DFT results

Formula, System, Functional, Remark, "E_seg^FS (substitutional site in bulk W → most stable site on either fracture surface, negative = bound) [eV]"
Cu-doped Σ5 (310)[001] symmetric tilt grain boundary of bcc W, one solute per 0.79 nm² of boundary area, r²SCAN, not checked against measurements, -2.25